First-principles data

crystal  space group  method  magnetization M [μ_B/atom]
tetragonal Cr4FeGaSi2  I4/mcm  GGA-PBEsol  0.31